DFT results

According to HSE06 on r2SCAN geometries, an O atom (neighbours Zn at 1.97 Å (which has 4 O), Zn at 1.98 Å (4 O), Zn at 2.02 Å (3 O), Zn at 2.05 Å (4 O); 3.86 Å from the defect) at an O vacancy holding one H (charge 0; as H on metal; the missing O was bonded to 1 Ga and 3 Zn; nearest metals Zn at 1.7 Å, Zn at 2.0 Å, Zn at 2.1 Å, Ga at 2.2 Å and Zn at 3.3 Å) in amorphous oxide of Ga and Zn in the atomic ratio 1:2 (remark: not checked against measurements; a learned potential made the glass; this form is never the stable one in HSE06) has an oxygen-17 isotropic hyperfine coupling (HFC) of -31.8 MHz, a ¹⁷O hyperfine tensor eigenvalue closest to zero of -25.1 MHz, an intermediate-magnitude ¹⁷O A-tensor principal component of -25.3 MHz and a ¹⁷O hyperfine tensor eigenvalue of greatest magnitude of -45.1 MHz.

At the LAK on r2SCAN geometries level, an O atom (neighbours Ga at 1.85 Å (which has 4 O), In at 2.10 Å (6 O), In at 2.18 Å (3 O); 3.72 Å from the defect) at an O vacancy holding one H (charge 0; as H on metal; the missing O was bonded to 1 In, 1 Ga and 1 Zn; nearest metals In at 2.1 Å, Zn at 2.1 Å, Ga at 3.0 Å, Ga at 3.5 Å and Zn at 3.7 Å) in InGaZnO$_{4}$ in a low-density amorphous state at 4.75 g/cm³ (remark: not checked against measurements; a learned potential made the glass; this form is never the stable one in HSE06) shows an oxygen-17 isotropic hyperfine coupling (HFC) of -74.7 MHz, a ¹⁷O hyperfine tensor eigenvalue closest to zero of -64.4 MHz, an intermediate-magnitude ¹⁷O A-tensor principal component of -64.6 MHz and a ¹⁷O hyperfine tensor eigenvalue of greatest magnitude of -95.2 MHz.

According to HSE06 on r2SCAN geometries, an O atom (neighbours Ga at 1.82 Å (which has 4 O), Zn at 1.93 Å (3 O), Zn at 1.95 Å (4 O); 3.51 Å from the defect) at an O vacancy holding one H (charge 0; as H on metal; the missing O was bonded to 4 Zn; nearest metals Zn at 2.0 Å, Zn at 2.0 Å, Zn at 2.1 Å, Zn at 2.3 Å and Zn at 3.5 Å) in amorphous oxide of Ga and Zn in the atomic ratio 1:5 (remark: not checked against measurements; a learned potential made the glass; it may ionize in a larger cell; this form is never the stable one in HSE06) has an oxygen-17 isotropic hyperfine coupling (HFC) of -66.3 MHz, a ¹⁷O hyperfine tensor eigenvalue closest to zero of -56.4 MHz, an intermediate-magnitude ¹⁷O A-tensor principal component of -57.0 MHz and a ¹⁷O hyperfine tensor eigenvalue of greatest magnitude of -85.6 MHz.

According to HSE06 on r2SCAN geometries, an O atom (neighbours Ga at 1.88 Å (which has 3 O), Zn at 1.95 Å (5 O), Zn at 2.06 Å (4 O), In at 2.18 Å (6 O); 2.83 Å from the defect) at an O vacancy (charge +1; the missing O was bonded to 3 Ga; nearest metals Ga at 1.8 Å, Ga at 1.9 Å, Ga at 2.2 Å, Zn at 2.8 Å and Ga at 3.5 Å) in non-crystalline In–Ga–Zn oxide with [In]:[Ga]:[Zn] = 1:2:1 (remark: not checked against measurements; a learned potential made the glass; this form is never the stable one in HSE06) has an oxygen-17 isotropic hyperfine coupling (HFC) of -60.1 MHz, a ¹⁷O hyperfine tensor eigenvalue closest to zero of -49.6 MHz, an intermediate-magnitude ¹⁷O A-tensor principal component of -50.0 MHz and a ¹⁷O hyperfine tensor eigenvalue of greatest magnitude of -80.8 MHz.

At the HSE06 on r2SCAN geometries level, an O atom (neighbours Ga at 1.85 Å (which has 5 O), Zn at 2.06 Å (5 O), In at 2.11 Å (4 O), In at 2.20 Å (6 O); 3.53 Å from the defect) at an O vacancy holding one H (charge 0; as H on metal; the missing O was bonded to 3 In; nearest metals In at 2.0 Å, In at 2.1 Å, In at 2.1 Å, Ga at 3.5 Å and In at 3.8 Å) in non-crystalline In–Ga–Zn oxide with [In]:[Ga]:[Zn] = 3:1:1 (remark: not checked against measurements; a learned potential made the glass; it may ionize in a larger cell; this form is never the stable one in HSE06) shows an oxygen-17 isotropic hyperfine coupling (HFC) of -112 MHz, a ¹⁷O hyperfine tensor eigenvalue closest to zero of -96.0 MHz, an intermediate-magnitude ¹⁷O A-tensor principal component of -97.0 MHz and a ¹⁷O hyperfine tensor eigenvalue of greatest magnitude of -143 MHz.